Calculated properties

* dried amorphous SiO2, with strained, exposed Si and 1.4 free OH per nm², O atom (bonded to H and C, and to Si of the surface) of intact adsorbed MeOH, coverage 0.69 per nm²: PBEsol ΔSCF on r2SCAN+rVV10 geometries (remark: its lab check passed, but had no case like this; one small patch, and a learned potential made the glass; the surface is metastable, as it has a lower form) core-level O 1s binding energy (from the vacuum level of the adsorbate-free surface, calibrated to one measured line) 541.50 eV, core-level O 1s binding-energy shift (relative to the substrate's own line) 3.32 eV